Computed values

1. initially bare Ru(0001), after adsorbing 11.9 H per nm², 0.76 nm² cell: RPBE//r2SCAN+rVV10 (remark: r2SCAN+rVV10 missed its lab check on level shifts) work function 4.87 eV, change in work function from the unmodified surface 0.07 eV
2. interstitial hydrogen in amorphous indium gallium zinc oxide (In:Ga:Zn = 1:3:2), total charge 0, r(H–Zn) = 1.62 Å, r(H–In) = 2.17 Å, r(H···O) = 2.25 Å to the nearest O: r²SCAN (remark: a learned potential made the glass) Bader charge of H -0.34 e